crystal; symmetry; case; method; remark; result
wurtzite-phase Zn0.67Mg0.33O(0001) layer between two tantalum (110) contacts held at the same potential; -; 8 cation planes thick, ordered alloy with zigzag chains of the rarer cation, bcc Ta strained to fit the film, single domain; PBEsol on r2SCAN+rVV10 geometries; "not checked against measurements; an interface reacted; carriers spilled into the film in r2SCAN+rVV10, so barriers and fields reflect a pinned band edge, not the interface"; out-of-plane electric field in the film (negative if it opposes the polarization) 0.2 MV/cm
As dangling bond (backed by two Ga and one As) with added OH near the interface of Al2O3 on As-terminated GaAs(001); -; 1.2 Å into the GaAs from interface 2, the lower As-terminated (001) face of GaAs against Al2O3; HSE06; "one site in one model; one charge is only metastable; a lower structure may be missing; the passivant also bonds to other atoms; the passivant doesn't stay bonded at the defect; the defect moves or rebonds away from this site; a nearby site is lower; a lower state of another sort isn't counted; its depth differs with its charge; this method missed its lab check"; transition level above valence band of GaAs (-1/-2) -1.11 eV
RuTi; Pm-3m, no. 221; Ni at the Ti position (NiTi), rich limits set by the pure elements or spontaneous vacancies, ignoring other compounds; r2SCAN; not checked against measurements; "solution energy (Ru-rich, Ni from bulk Ni) 0.56 eV; solution energy (Ti-rich, Ni from bulk Ni) 2.26 eV"
noncentrosymmetric orthorhombic Pca2₁ polymorph of ZrO2; -; (011) film at +3% biaxial strain, lowest unconstrained path found for polarization reversal in 32 formula units; r2SCAN+rVV10; "not checked against measurements; the path passes a structure below both polar states"; switching barrier 19.9 meV per formula unit
NH3* + Br* → NH2* + HBr* step on Al-terminated ZrAl3(110) with the D0₂₃ structure; -; -; harmonic transition-state theory on RPBE//rev-vdW-DF2; -; "log10 of the forward rate constant in s⁻¹ (200 °C, per site at unit coverages) -3.5; log10 of the forward rate constant in s⁻¹ (300 °C, per site at unit coverages) -0.9; log10 of the forward rate constant in s⁻¹ (400 °C, per site at unit coverages) 1.0; log10 of the backward rate constant in s⁻¹ (300 °C, per site at unit coverages) 7.9"
amorphous 1:1:2 indium-gallium-zinc oxide; -; "Ga atom (bonded to 4 O; 3.39 Å from the defect) at interstitial H (charge -1; as H on metal; nearest metals Zn at 1.7 Å, In at 2.0 Å, In at 2.8 Å, Zn at 3.1 Å and Ga at 3.4 Å)"; r2SCAN; "such values missed their lab check; a learned potential made the glass; usually not the lowest form at this charge; the sign means little, as η is near 1"; "quadrupole coupling C_Q of ⁷¹Ga -10.5 MHz; field-gradient asymmetry η 0.99"
RhO(MeCp) adsorbed on Rh(100); -; -; rev-vdW-DF2; a bond is so stretched that an adsorbate may be little more than its pieces; "net Bader charge on the adsorbate -0.60 e; work function change on adsorption (one adsorbate per 1.16 nm²) -0.78 eV; highest harmonic wavenumber of the adsorbate 3090 cm-1"
anatase TiO2(101) fluorinated to 5.2 terminal and 5.2 bridging F per nm²; -; "Cl atom (in Cl2MoO2; bonded to Mo; one of 2 alike) of reacted MoO2Cl2 (turned into Cl2FMoO2 (with F from the slab, on F and Ti)), coverage 0.86 per nm²"; r2SCAN on r2SCAN+rVV10 geometries; other products may be lower; "Bader charge of Cl (ground state) -0.39 e; Bader charge of Cl (with the core hole, counting its charge) 0.14 e; adsorbate's gain of Bader electrons with the core hole (which overstates the charge transfer) 0.25; range of the initial-state Cl 2p3/2 shifts over the like atoms (highest less lowest) 0.10 eV"
diffusion of the interstitial N along the (112)[1-10] symmetric tilt grain boundary in C11b MoSi2; -; -; r2SCAN; not checked against measurements; "migration barrier (along [1-10]) 0.83 eV; migration barrier (along [11-1]) 1.19 eV; migration barrier in the easiest direction minus the bulk's -0.13 eV; migration barrier in the easiest direction minus the bulk's, plus the segregation energy -1.68 eV"
α-quartz SiO2; P3221; S on O's site next to a vacancy of Si, charge -1, spin 1/2, about C1 symmetry, nucleus: O with 1 S at 1.63 Å and 1 Si at 1.65 Å, 1.63 Å from the atom with the most spin; DD-PBE0 on HSE06 geometries; this charge is never the stable one; "isotropic ¹⁷O hyperfine coupling a -5.03 MHz; axial ¹⁷O hyperfine coupling b (A∥ = a + 2b) -12.5 MHz; quadrupole coupling eQVzz/h of ¹⁷O -10.3 MHz; net spin on the atom (in its Voronoi cell) 0.062 electrons"
amorphous InGaZnO4 cooled from the melt at 3 K/ps; -; "O atom (neighbours Ga at 1.96 Å (which has 4 O), In at 2.09 Å (5 O), In at 2.17 Å (5 O), Zn at 2.25 Å (5 O); 1.8 Å from the defect) at an O vacancy (charge +2; the missing O was bonded to 2 In and 1 Ga; nearest metals In at 2.0 Å, Ga at 2.1 Å, Ga at 2.5 Å, In at 2.7 Å and Ga at 3.3 Å), 1 eV broadening, energy scale calibrated to ZnO's measured peak"; LAK with a full core hole on r2SCAN geometries; "not checked against measurements; a learned potential made the glass"; "peak cross-section of the O K-edge absorption (1st of 2 peaks) 1.35 Mb; peak cross-section of the O K-edge absorption (2nd of 2 peaks) 0.64 Mb"
amorphous 2:3:1 indium-gallium-zinc oxide; -; O atom (bonded to 1 In and 2 Ga at 1.83 to 2.16 Å), defect-free, quenched sample 7; LAK on r2SCAN geometries; "such values missed their lab check; a learned potential made the glass"; quadrupole coupling C_Q of ¹⁷O 5.28 MHz
monolayer GaSe on a polar monolayer of α-In2Se3-type In2Te3; -; 2×2 on √3×√3 cells, rotated by 30°, the polar layer strained to fit, the polar layer's dipole towards GaSe, which lies on its fourfold side; HSE06 on r2SCAN+rVV10 geometries; not checked against measurements; "valence band maximum relative to the vacuum above (at 0.43 of the way from Γ to K in the supercell's folded zone) -4.941 eV; share of the valence band maximum on layer 1 from the bottom 100 %; share of the valence band maximum on layer 2 from the bottom 0.00 %; conduction band minimum relative to the vacuum above (at Γ in the supercell's folded zone) -3.711 eV; share of the conduction band minimum on layer 1 from the bottom 74 %; share of the conduction band minimum on layer 2 from the bottom 26 %"
CH3CH2I on Cp-precovered Ir(111) (1.9 Cp/nm²); -; 1.61 nm² cell; rev-vdW-DF2; the layer has a lower arrangement that the search missed; "net Bader charge on the adsorbate 0.19 e; work function change on adsorption -0.31 eV; highest harmonic wavenumber of the adsorbate 3031 cm-1"
Si dangling bond (backed by three Si) with Al in place of the Si near the interface of SiO2 on Si0.75Ge0.25(001) strained to Si; -; 0.8 Å into the Si0.75Ge0.25 from interface 2; HISS; "one site in one model; a hybrid's energy for a metal is a doubtful reference; not checked against measurements"; passivation reaction energy (negative if exothermic) exchanging atoms with fcc Al and Si (Fermi level at mid-gap of Si0.75Ge0.25) -0.36 eV
a-In-Ga-O (cation ratio In:Ga = 3:1); -; "H atom (neighbours Ga at 1.55 Å (which has 3 O), In at 2.41 Å (5 O); nearest O at 2.61 and 2.65 Å) at an O vacancy holding two H (charge 0; as two H on metals; the missing O was bonded to 2 In and 2 Ga; nearest metals Ga at 1.8 Å, In at 2.3 Å, Ga at 2.5 Å, In at 2.6 Å and Ga at 3.5 Å)"; r2SCAN; "such values missed their lab check, which had only other elements; a learned potential made the glass"; "quadrupole coupling C_Q of ²H 0.081 MHz; field-gradient asymmetry η 0.14"
reactant complex (RC) for the ligand-exchange reaction BHBr2 + AlH3 → BH2Br + AlH2Br in the gas phase; -; singlet; ωB97X-D3(BJ); -; "B-Br distance (bond that the reaction breaks) 1.95 Å; B-Br Mayer bond order (bond that the reaction breaks) 1.23; Al-H distance (bond that the reaction breaks) 1.76 Å; Al-H Mayer bond order (bond that the reaction breaks) 0.40; B-H distance (bond that the reaction forms) 1.28 Å; B-H Mayer bond order (bond that the reaction forms) 0.55"
gallium antimonide-I; -; Y at the Ga position (YGa), neutral, Y relaxed off the site, like an interstitial beside a vacancy; r2SCAN + T-matrix and Boltzmann transport; this method missed its lab check; "threshold defect concentration (lowering the lattice thermal conductivity at 300 K by 10%) 1.4e+18 cm⁻³; threshold defect concentration (lowering the lattice thermal conductivity at 300 K by 50%) 2.5e+19 cm⁻³"
homogeneous gas reaction NbF5 + GeH3 → NbF4 + GeH3F (abstraction route); -; -; ωB97X-D3(BJ); -; "activation entropy at 298 K and 1 bar (from separated reactants, doublet path) -148.1 J/(mol K); zero-point contribution to the activation enthalpy (from separated reactants, doublet path) 6.9 kJ/mol"
titanium nitride (TiN); Fm-3m, no. 225; self-supporting film (orientation (100), thickness 1.06 nm), 5 atomic layers, with 5.6 H atoms/nm² adsorbed in an ordered layer on the top face; RPBE on rescaled r2SCAN geometries; not checked against measurements; adsorption energy per H atom (against ½ H2, negative if bound, without zero-point energy) 0.60 eV
Be and Ge co-doped wurtzite AlN (16.7% and 16.7% of cation sites, respectively); -; stress-free, one quasi-random Al32Be8Ge8N48 cell; HSE06 on r2SCAN+rVV10 geometries; this method missed its lab check; theoretical band gap (counting any defect levels) 4.33 eV
GeSe2 glass; -; reaction Se-Se + H2 → Se-H + H-Se of one molecule with one Se-Se bond, lowest found in a search over such bonds; r2SCAN+rVV10; "this method missed its lab check on reaction energies; a learned potential made the glass"; reaction energy (from the free gas and the empty glass, negative if favourable) -0.31 eV
Hf; P63/mmc; Be migration by the interstitial mechanism; optB86b-vdW on r2SCAN geometries; not checked against measurements; solution energy at the highest saddle (against bulk Be) 2.65 eV
interstitial F in amorphous Ga-Zn oxide (Ga:Zn = 2:1); -; at a site where it rests at charge -1 as a fluoride ion, with F bonded to Ga at 2.05 Å, Zn at 2.05 Å, Fermi level at the conduction band minimum, against ½F2; HSE06; "a learned potential made the glass; not checked against measurements; one site in one model; includes a lasting rearrangement of the glass"; formation energy (charge -1) -4.08 eV